Crystal  Space group  Case  Method  Remark  Result
o-HfO2  Pca21  Ti-on-Hf substitution (Ti(Hf)), charge -2, spin 1, about C1 symmetry, nucleus: Hf with 7 O at 2.04 to 2.23 Å, 3.88 Å from the atom with the most spin  HSE  the electron may be partly the host's own  site spin magnetisation (Voronoi-cell integration) 0.004 electrons; d-orbital spin population in the atom's PAW sphere 0.004 electrons
wurtzite AlN  P63mc  Ca on Al's site next to Y on Al's site, charge +1, spin 1, about Cs symmetry, nucleus: N with 4 Al at 1.86 to 1.90 Å, 2.79 Å from the atom with the most spin, mean of 2 alike  r2SCAN on HSE06 geometries  -  site spin magnetisation (Voronoi-cell integration) 0.063 electrons
Ge  -  substitutional In impurity next to a substitutional N impurity (In(Ge)–N(Ge)), at the measured lattice, charge -1, spin 1/2, about C3v symmetry, nucleus: Ge with 1 N at 2.06 Å and 3 Ge at 2.49 to 2.51 Å, with the most spin, mean of 3 alike  r2SCAN on HSE06 geometries  the cell is far too small for this state; sensitive to the k-mesh  site spin magnetisation (Voronoi-cell integration) 0.072 electrons
monoclinic ZrO2  -  Hf-on-Zr substitution next to a native O interstitial (Hf(Zr)–O(i)), charge +1, spin 1/2, about C1 symmetry, nucleus: Zr with 8 O at 2.10 to 2.30 Å, 2.19 Å from the atom with the most spin  r2SCAN on HSE06 geometries  this charge is never the stable one  site spin magnetisation (Voronoi-cell integration) -0.013 electrons
Si  -  substitutional Se impurity next to a substitutional Sn impurity (Se(Si)–Sn(Si)), charge +1, spin 1/2, about C3v symmetry, nucleus: Se with 3 Si at 2.51 Å and 1 Sn at 2.71 Å, part of the defect, 2.51 Å from the atom with the most spin  DD-PBE0 on HSE06 geometries  probably depends on the cell's size  site spin magnetisation (Voronoi-cell integration) 0.034 electrons
zinc-blende SiGe  -  Ag-on-Si substitution (Ag(Si)), an ordered alloy, charge -2, spin 1/2, about C1 symmetry, nucleus: Si with 4 Ge at 2.40 Å, 6.04 Å from the atom with the most spin  HSE  -  site spin magnetisation (Voronoi-cell integration) 0.017 electrons; l = 0 projected spin population in the atom's PAW sphere 0.002 electrons; site-projected net spin of p character (PAW sphere) 0.007 electrons
InP  -  Na-on-In substitution (Na(In)), charge -1, spin 1/2, about C3v symmetry, nucleus: In with 4 P at 2.55 to 2.57 Å, 2.56 Å from the atom with the most spin, mean of 3 alike  PBEsol on HSE06 geometries  -  site spin magnetisation (Voronoi-cell integration) 0.001 electrons
HfZrO4  Pc  Ga-on-Hf substitution next to a La-on-Hf substitution (Ga(Hf)–La(Hf)), polar orthorhombic phase, Hf and Zr in alternate (001) planes, charge -1, spin 1/2, about C1 symmetry, nucleus: Hf with 7 O at 2.07 to 2.19 Å, 2.13 Å from the atom with the most spin  PBEsol on HSE06 geometries  this charge is never the stable one  site spin magnetisation (Voronoi-cell integration) -0.006 electrons
β-Ga2O3  -  Sr-on-Ga substitution (Sr(Ga)), charge +2, spin 3/2, on the Ga site with 6 O at a mean 2.00 Å, about Cs symmetry, nucleus: Ga with 4 O at 1.83 to 1.92 Å, 4.67 Å from the atom with the most spin, mean of 2 alike  HSE  a lower, rearranged state exists; a state with opposed spins is lower; the ground state is unsure  site spin magnetisation (Voronoi-cell integration) -0.004 electrons; l = 0 projected spin population in the atom's PAW sphere -0.003 electrons; site-projected net spin of p character (PAW sphere) -0.004 electrons; d-orbital spin population in the atom's PAW sphere 0.002 electrons
alpha-quartz SiO2  P3221  Ga-on-Si substitution next to an interstitial Li atom (Ga(Si)–Li(i)), charge +1, spin 1/2, about C1 symmetry, nucleus: Si with 4 O at 1.60 to 1.64 Å, 3.8 Å from the atom with the most spin  r2SCAN on HSE06 geometries  HSE06, which gave the structure, may spread the hole too far  site spin magnetisation (Voronoi-cell integration) -0.002 electrons
orthorhombic Si2N2O  Cmc21  Cr-on-Si substitution (Cr(Si)), charge 0, spin 1, about C1 symmetry, nucleus: Si with 1 O at 1.62 Å and 3 N at 1.71 to 1.73 Å, 3.14 Å from the atom with the most spin  HSE  -  site spin magnetisation (Voronoi-cell integration) 0.008 electrons; l = 0 projected spin population in the atom's PAW sphere 0.002 electrons; site-projected net spin of p character (PAW sphere) 0.004 electrons; d-orbital spin population in the atom's PAW sphere 0.002 electrons
4H-SiC  -  interstitial Ag atom (Ag(i)), 4H polytype, charge 0, spin 1/2, about Cs symmetry, nucleus: Si with 4 C at 1.87 to 1.90 Å and 1 Si at 2.55 Å, 2.55 Å from the atom with the most spin, mean of 2 alike  PBEsol on HSE06 geometries  this charge is never the stable one  site spin magnetisation (Voronoi-cell integration) 0.036 electrons
GaP  -  Au-on-Ga substitution (Au(Ga)), charge +1, spin 3/2, about Td symmetry, nucleus: Ga with 4 P at 2.36 Å, 6.67 Å from the atom with the most spin, mean of 12 alike  PBEsol on HSE06 geometries  the ground state is unsure; a mean over unlike nuclei or directions; not a gapped ground state in this method  site spin magnetisation (Voronoi-cell integration) 0.000 electrons
C  Fd-3m  Hg on C's site, charge +1, spin 3/2, about Td symmetry, nucleus: C with 4 C at 1.52 to 1.54 Å, 3.66 Å from the atom with the most spin, mean of 12 alike  r2SCAN on HSE06 geometries  -  site spin magnetisation (Voronoi-cell integration) 0.011 electrons
ZnO  -  S-on-O substitution next to a Zn vacancy defect (S(O)–Vac(Zn)), charge +1, spin 1/2, about C1 symmetry, nucleus: Zn with 4 O at 1.94 to 1.98 Å, 3.57 Å from the atom with the most spin  DD-PBE0 on HSE06 geometries  -  site spin magnetisation (Voronoi-cell integration) 0.005 electrons
rutile SnO2  -  Ga-on-Sn substitution next to a Nb-on-Sn substitution (Ga(Sn)–Nb(Sn)), charge +1, spin 1/2, about Cs symmetry, nucleus: Sn with 6 O at 2.06 to 2.07 Å, 4.67 Å from the atom with the most spin  r2SCAN on HSE06 geometries  -  site spin magnetisation (Voronoi-cell integration) -0.001 electrons